Simulation summary

Formula & Space group & Method & Volume per atom [Å^3/atom] \\
\hline
tetragonal RhPtAu2 & P4mm, no. 99 & DFT (r2SCAN) & 16 \\